* orthorhombic Hf3Co2Ge3(001) slab (Cmcm), film 19.7 angstroms in thickness: r2SCAN meta-GGA electronic DOS in a window of about ±0.2 eV centered on the Fermi energy 0.626 states/eV per atom
* TiCu2, (001) film, thickness ≈ 9 Å, indices referred to the ordered cell: DFT-LDA electronic DOS in a window of about ±0.2 eV centered on the Fermi energy 0.720 states/eV per atom
* corundum-type Ti2O3 (R-3c), (0001) surface, 4.7 Å film: DFT-LDA electronic DOS in a window of about ±0.2 eV centered on the Fermi energy 0.654 states/eV per atom
* trigonal CrSeTe (P3m1): r2SCAN meta-GGA electronic DOS in a window of about ±0.2 eV centered on the Fermi energy 0.423 states/eV per atom, ⟨vF⟩ 5.545 10⁵ m/s, spin polarisation in the vicinity of the Fermi level 39.87 %, highest spin magnetic moment among all atomic sites 2.739 μ_B
* C49 hafnium disilicide(001) slab (Cmcm), film 5.5 angstroms in thickness: r2SCAN meta-GGA (remark: doubtful) electronic DOS in a window of about ±0.2 eV centered on the Fermi energy 0.413 states/eV per atom
* orthorhombic ordered NiGe0.5Si0.5(010) slab (Pmc21), film 16.9 angstroms in thickness: DFT (PBEsol) electronic DOS in a window of about ±0.2 eV centered on the Fermi energy 0.427 states/eV per atom
* SnSi, (100) film, about 11 Å thick: DFT-LDA electronic DOS in a window of about ±0.2 eV centered on the Fermi energy 0.438 states/eV per atom
* AuSn2Sb2 (Aea2), (100) surface, 9.9 Å film: DFT (PBE) electronic DOS in a window of about ±0.2 eV centered on the Fermi energy 0.346 states/eV per atom
* tetragonal Hf2Ga(101) slab (I4/mcm), film 4.2 angstroms in thickness: DFT (PBE) electronic DOS in a window of about ±0.2 eV centered on the Fermi energy 1.260 states/eV per atom
* tetragonal AgCuIn4(100) slab (I422), film 13.5 angstroms in thickness: DFT (PBEsol) electronic DOS in a window of about ±0.2 eV centered on the Fermi energy 0.415 states/eV per atom
* tetragonal NaScPd2(110) slab (P4/mmm), film 4.6 angstroms in thickness: DFT (PBE) (remark: doubtful) electronic DOS in a window of about ±0.2 eV centered on the Fermi energy 0.647 states/eV per atom
* Ag2F (P-3m1), (10-10) surface, 12.5 Å film: MS2 electronic DOS in a window of about ±0.2 eV centered on the Fermi energy 0.106 states/eV per atom
* rhombohedral ordered Ga0.6In0.4Sb(11-20) slab (R3m), film 6.7 angstroms in thickness: DFT (PBEsol) (remark: doubtful) electronic DOS in a window of about ±0.2 eV centered on the Fermi energy 0.066 states/eV per atom
* TaSn3Se8 (P2/m), sheet, 1 layer: r2SCAN+rVV10 electronic DOS in a window of about ±0.2 eV centered on the Fermi energy 0.144 states/eV per atom
* hcp La (P63/mmc), (0001) surface, 9.1 Å film: r2SCAN+D3(BJ) (remark: doubtful: the average over energy may be far from the value at the Fermi level itself, and can even change the other way) electronic DOS in a window of about ±0.2 eV centered on the Fermi energy 2.124 states/eV per atom
* NbC, (001) film, about 11 Å thick: DFT (PBEsol) electronic DOS in a window of about ±0.2 eV centered on the Fermi energy 0.370 states/eV per atom